Simulation summary

Q: What does LDA give for IrZr2 (space group I4/mcm) (remark: doubtful: it includes the strain energy of another functional's geometry)?
A: The energy of formation is -0.64 eV/atom.

Task: estimate the PBE result for AlGaAsSb (space group R3m).
Answer: elastic constant C33 114.5 GPa and elastic constant C44 30.12 GPa

Task: estimate the r2SCAN result for V3CoNa2O8 (space group R3c).
Answer: net moment 0.00 μB/atom

Task: estimate the PBE result for GeSi7C8 (space group P3m1) (-0.75% uniaxial strain along [0001]).
Answer: lattice constant a 3.115 Å, lattice constant c 20.25 Å, density 3.565 g/cm³, mean distance to the nearest neighbour 1.894 Å, shortest distance from Si to its first shell of neighbours 1.884 Å and longest distance from Si to its first shell of neighbours 1.903 Å